Within PET-OMat-S (machine-learned potential), SnIr2U2 (100) (P4/mbm, tetragonal) (7.6-Å-thick slab) is found to have a surface energy of 1.5 J/m².
Within PET-MAD-S 1.6 (machine-learned potential), the (10-11) surface of WPd4 (R-3m) (9.5 Å film) is found to have a surface energy of 2.0 J/m².
Within r2SCAN+rVV10, Ni4YSb2 (100) (P42/mnm, tetragonal) (3.7-Å-thick slab) is found to have a surface energy of 1.6 J/m².
Within TM, Sc2Se2Te (100) (Immm, orthorhombic) (3.9-Å-thick slab) (remark: doubtful: it includes the strain energy of another functional's geometry) is found to have a surface energy of 0.7 J/m².
GaCs3F6 (11-20) (R-3, rhombohedral) (13.4-Å-thick slab) was studied in r2SCAN+SOC (remark: doubtful: it includes the strain energy of another functional's geometry), where its surface energy equals 0.3 J/m².
CoRuNb (11-20) (P63/mmc, hexagonal) (8.4-Å-thick slab) was studied in HISS (remark: doubtful: it includes the strain energy of another functional's geometry), where its surface energy equals 3.0 J/m².
Within LDA, AlIrZrMg (110) (F-43m, cubic) (6.8-Å-thick slab) (remark: doubtful: it includes the strain energy of another functional's geometry) is found to have a surface energy of 1.8 J/m².
The (110) surface of RhPtNiGa (F-43m) (6.3 Å film) was studied in PET-OMat-S (machine-learned potential), where its surface energy equals 1.5 J/m².
Zn2BaSb2 (10-11) (P-3m1, trigonal) (10.5-Å-thick slab) was studied in LDA (remark: doubtful: it includes the strain energy of another functional's geometry), where its surface energy equals 0.4 J/m².
CoNb2Si2 (010) (C2/m, monoclinic) (3.7-Å-thick slab) was studied in r2SCAN, where its surface energy equals 2.7 J/m².
The (010) surface of Mg3LaY2Ir3 (Amm2) (12.5 Å film) was studied in PBEsol, where its surface energy equals 1.4 J/m².
AlAg2 (100) (P4/nmm, tetragonal) (8.6-Å-thick slab) was studied in r2SCAN, where its surface energy equals 1.0 J/m².
The (110) surface of Fe3PtPd2 (Pmmm) (6.5 Å film) was studied in r2SCAN (remark: doubtful: it includes the strain energy of another functional's geometry), where its surface energy equals 1.8 J/m².
Ga3Co2V (110) (P4/mmm, tetragonal) (7.9-Å-thick slab) was studied in SOGGA (remark: doubtful: it includes the strain energy of another functional's geometry), where its surface energy equals 2.0 J/m².
Within PET-MAD-S 1.6 (machine-learned potential), the (100) surface of CsNaSb (I4/mmm) (8.2 Å film) is found to have a surface energy of 0.4 J/m².
Within HISS, Pt2TiScCa (100) (I-4m2, tetragonal) (6.6-Å-thick slab) (remark: doubtful: it includes the strain energy of another functional's geometry) is found to have a surface energy of 1.4 J/m².
Within r2SCAN, AuIrSr4 (101) (P4/mmm, tetragonal) (8.5-Å-thick slab) is found to have a surface energy of 0.4 J/m².
Within HISS, Pd2ZrSr (110) (P4/mmm, tetragonal) (7.2-Å-thick slab) (remark: doubtful: it includes the strain energy of another functional's geometry) is found to have a surface energy of 0.8 J/m².
The (100) surface of MgHg2Zn2Se5 (I-4m2) (8.3 Å film) was studied in r2SCAN, where its surface energy equals 0.3 J/m².
Within r2SCAN, the (100) surface of CsMgBi (P4/nmm) (7.5 Å film) is found to have a surface energy of 0.4 J/m².
Zn2CdSe3 (010) (Cc, monoclinic) (12.3-Å-thick slab) was studied in Stillinger-Weber (force field), where its surface energy equals 0.9 J/m².
Within vdW-DF, In6TiSc5 (001) (Immm, orthorhombic) (13.3-Å-thick slab) (remark: doubtful: it includes the strain energy of another functional's geometry) is found to have a surface energy of 0.9 J/m².
CuNi (100) (Pnma, orthorhombic) (3.5-Å-thick slab) was studied in HSE06 (remark: doubtful: it includes the strain energy of another functional's geometry), where its surface energy equals 1.4 J/m².
PbHgSr (11-20) (P63mc, hexagonal) (5.0-Å-thick slab) was studied in rev-vdW-DF2 (remark: doubtful: it includes the strain energy of another functional's geometry), where its surface energy equals 0.7 J/m².
Within r2SCAN+rVV10, a (100) slab of magnesium acetylide (MgC2) (P42/mnm, tetragonal) (15.7-Å-thick slab) is found to have a surface energy of 1.3 J/m².
Within AM05, the (10-10) surface of La3Pt2CuIn3 (P-62m) (6.7 Å film) (remark: doubtful: it includes the strain energy of another functional's geometry) is found to have a surface energy of 1.3 J/m².
Within PET-MAD-S 1.6 (machine-learned potential), Ru5Nb2Ta (100) (Pbam, orthorhombic) (8.1-Å-thick slab) is found to have a surface energy of 3.1 J/m².
Ni2ScSb (11-20) (P63/mmc, hexagonal) (10.5-Å-thick slab) was studied in SG4 (remark: doubtful: it includes the strain energy of another functional's geometry), where its surface energy equals 1.6 J/m².
The (010) surface of Ca2Zn3Ge (Pmc21) (7.7 Å film) was studied in PBEsol, where its surface energy equals 1.0 J/m².
RaAs2O6 (11-20) (P-31m, trigonal) (9.9-Å-thick slab) was studied in PET-MAD-S 1.6 (machine-learned potential), where its surface energy equals 0.7 J/m².
Within r2SCAN, Ga2IrLa5 (010) (Pbam, orthorhombic) (18.1-Å-thick slab) is found to have a surface energy of 0.8 J/m².
AlAg3 (11-20) (R-3m, rhombohedral) (7.2-Å-thick slab) was studied in SG4 (remark: doubtful: it includes the strain energy of another functional's geometry), where its surface energy equals 1.2 J/m².